## zirconium disilicide (ZrSi2) [Cmcm], V_Si–B complex, energetically most favorable Si site, B adjacent to 2 Si
r2SCAN+rVV10 on rescaled r2SCAN geometries results
remark: not checked against measurements
binding energy E_b between the vacancy and the B interstitial (zero-point vibrations omitted, positive if binding is favourable): 3.09 eV
trapping energy of interstitial boron at the vacancy (positive if trapping is favourable, including r2SCAN zero-point energy): 3.09 eV